PET-OMat-S+D3(BJ) (machine-learned potential) predicts that monoclinic ordered Cd$_{0.75}$Hg$_{0.25}$S$_{0.25}$Te$_{0.5}$Se$_{0.25}$ (Cm, monoclinic) has an aggregate shear-wave velocity V$_{S}$ of 1.473 km s⁻¹ and an elastic Debye temperature θ$_{D}$ of 157.6 K.
PBE+D3(BJ) gives trigonal ordered In$_{0.5}$Al$_{0.5}$P$_{0.5}$As$_{0.5}$(11$\bar{2}$0) surface (P3m1, trigonal) (slab thickness = 8.1 Å) (remark: doubtful: it includes the strain energy of another functional's geometry) an E$_{surf}$ of 0.7 J/m^2.
rigid-ion Morse (force field) predicts that Mg4Zn3O7 (C2/m) (remark: without LO-TO splitting) has a maximum zone-center phonon frequency (no LO-TO splitting) of 658 1/cm.
PBE+D3(BJ) predicts that a two-dimensional crystal of monoclinic MoSTe (Cm, monoclinic) (layer count 1) has a formation energy of -0.5 eV/atom.
PBE gives orthorhombic InAl$_{2}$As$_{3}$ (Imm2, orthorhombic) an a-axis lattice constant of 4.151 Å, a unit-cell parameter b of 12.45 Å and a lattice parameter c of 5.875 Å.
AM05 gives the (010) surface of Ba2BiTaO6 (C2/m) (9.0 Å film) an E$_{vac}$ − E$_{VBM}$ of 4.1 eV.
r2SCAN gives cadmium replacing indium in trigonal ScCu$_{2}$InO$_{4}$ (P$\bar{3}$m1, trigonal) (-1% (0001) epitaxial strain, dopant fraction 1/4) a ΔE$_{sub}$ of 2.0 eV.
r2SCAN gives Ti2WNbO8 (No. 6) a density of states within about 0.4 eV of the Fermi energy of 0.410 states/eV per atom.
PBEsol gives rhombohedral NiHg$_{2}$CdPb$_{2}$(11$\bar{2}$0) surface (R$\bar{3}$m, rhombohedral) (slab thickness = 9.3 Å) an E$_{surf}$ of 0.5 J/m^2.
PBE gives tetragonal KIn$_{4}$(100) surface (I4/mmm, tetragonal) (slab thickness = 7.4 Å) a density of states within about 0.2 eV of the Fermi energy of 0.621 states/eV per atom.
r2SCAN predicts that a neutral N vacancy (site 2 of 5) in Sc2In2GaN5 (Cm) (30-atom cell) has a computed maximum gap around the Fermi energy of 1.232 eV and a computed energy separation between the highest filled and lowest empty states of 0.193 eV.
LDA gives orthorhombic ordered Ga$_{0.5}$Al$_{0.5}$N(100) surface (Pmn2$_{1}$, orthorhombic) (slab thickness = 4.8 Å) (remark: doubtful: it includes the strain energy of another functional's geometry) an E$_{surf}$ of 2.3 J/m^2.
PBEsol0 predicts that monoclinic SnGe$_{2}$O$_{6}$ (C2, monoclinic) has a computed E$_{gap}$ of 5.1 eV.
WC gives Y2ScTl9 (P-3m1) a density of states within about 0.4 eV of the Fermi energy of 0.513 states/eV per atom.
r2SCAN gives In4Al2P3As3 (Cm) a formation energy of -0.5 eV/atom.
PBEsol gives monoclinic ordered GaP$_{0.25}$As$_{0.25}$Sb$_{0.5}$ (Cm, monoclinic) a formation energy of -0.2 eV/atom.